## Zn₂Mg₃O₅ (R3̄m)
PBEsol results
hole mass (harmonic mean over directions): 1.093 m_e
shear modulus (Hill average): 91.06 GPa
Young's modulus (Hill average): 231.5 GPa
elastic constant C11: 312.7 GPa
elastic constant C12: 102.2 GPa

## CrIr3 (Pm-3m), -0.75% biaxial strain in the (110) plane
v2-sregTM results
magnetic moment: 0.33 μB/atom

## TiCrNiAl (F-43m), +2.4% uniaxial strain along [001]
HSE06 results
largest spin moment on one atom: 3.771 μB
energy relative to the unstrained cell: 2.399 meV/atom
uniaxial stress, positive in tension: 2.263 GPa

## Bi₃GaIn₂Cd₃S₃ (Cm), on the lattice of Cd3In2GaSb3S3
AM05 results
density of states within about 0.4 eV of the Fermi level: 0.085 states/eV per atom